{"formula": "single layer of SnS-type SnSe", "case": "ε_biaxial = +2%, optimised from a polar initial guess", "xc": "DFT-LDA", "remark": "not checked against measurements", "2D stress along the armchair axis (positive if tensile) [N/m]": 1.13, "2D stress along the zigzag axis (positive if tensile) [N/m]": 1.45}
{"formula": "a-InGaZnO4 (cooling rate 3 K/ps)", "case": "O atom (bonded to 1 In, 1 Ga and 2 Zn; 3.72 Å from the defect) at an O vacancy (charge 0; the missing O was bonded to 1 In, 1 Ga and 1 Zn; nearest metals In at 1.7 Å, Zn at 2.0 Å, Ga at 2.1 Å, Zn at 2.8 Å and Ga at 3.1 Å)", "xc": "r²SCAN", "remark": "such values missed their lab check; a learned potential made the glass; it may ionize in a larger cell", "quadrupole coupling C_Q of ¹⁷O [MHz]": 1.02, "field-gradient asymmetry η": 0.82}
{"formula": "methylated amorphous SiO2 as a model for SiOCH, with 2.8 Si–CH3 nm⁻² and 1.4 OH nm⁻²", "case": "RuO4 adsorbed on a full inhibitor layer of 1,3-dimethylimidazol-2-ylidene (bound by IMe + H* → C5H9N2*; 0.7 per nm²), lateral cell area: 1.45 nm²", "xc": "rev-vdW-DF2//r2SCAN+rVV10", "remark": "not checked against measurements; one patch of a glass that a learned potential made; the slab may have a lower form", "molecular adsorption energy (negative if bound) [eV]": -0.35}
{"formula": "the gas-phase ion-pair formation e⁻ + BMe2(OSiMe3) → BMe(OSiMe3)⁺ + CH3⁻ + e⁻", "xc": "ωB97M-V//ωB97X-D3(BJ)", "remark": "not checked against measurements", "thermochemical threshold energy at 0 K [eV]": 9.26}